Computed values

With r2SCAN ΔSCF on r2SCAN+rVV10 geometries, we obtain for a Sb atom (in C6H18Cl2GeSbSi2; bonded to Ge and 2 Si) of the adsorbed product of the step O-GeCl3* + Sb(SiMe3)3 → O-GeCl2(Sb(SiMe3)2)* + SiMe3Cl (earlier: GeCl4 binds at O-H and loses Cl as HCl) on OH-terminated α-cristobalite SiO2(101) bearing 4.9 single Si–OH groups per square nanometer (adsorbed at a surface density of 0.61 × 10¹⁴ per cm²) (remark: not checked against measurements; the product may have lower forms) an initial-state part of the Sb 3d5/2 shift (relative to Sb bonded to 3 Si in gaseous Sb(SiMe3)3) of 1.55 eV.